| Formula | Symmetry | System | Theory | Result |
|---|---|---|---|---|
| SnTiSe4 | P3m1 | +2.25% strain along the [0001] axis, no transverse cell relaxation | DFT (LDA) | lowest Γ-point phonon frequency excluding acoustic modes (imaginary reported as negative) 16.65 cm-1 |
| CaRb2H4 | I4/mmm | (110) in-plane biaxial strain of -2% | DFT (r2SCAN) | lattice strain Δd/d_0 of the (110) planes 0.997 % |